Simulation summary

Calculations on Mg solute at the Σ3 (112)[1-10] STGB in fcc Cu (Cu-site substitution, d = 3.2 Å from the GB plane, GB area per solute 0.63 nm²) with r²SCAN (remark: this method missed its lab check) yield an energy change on moving the solute from a substitutional site in bulk Cu to the segregation site of -0.26 eV.